Zr2N2O in C2/m; r²SCAN; minimum first-shell distance around O 2.206 Å; maximum first-shell bond length around oxygen 2.453 Å